Calculated properties

When KNdO6Ti2 in Amm2, No. 38 is calculated with r2SCAN meta-GGA, the average volume per atom is 15.4 Å³ per atom.